| crystal | space group | case | method | calculated lowest direct band-gap energy E_dir [eV] |
|---|---|---|---|---|
| orthorhombic SnGe2O6 | #21 | constrained to the TiGe2O6 lattice | PBE0 | 5.302 |